DFT results

Task: estimate the r2SCAN with semicore states result for a Zn atom (bonded to 4 O at 1.88 to 2.16 Å) in underdense amorphous InGaZnO4 of density 5.53 g/cm³ (quenched structure 1, no defects) (remark: such values missed their lab check; a learned potential made the glass; the sign means little, as η is near 1).
Answer: ⁶⁷Zn NMR quadrupolar coupling parameter C_Q -27.6 MHz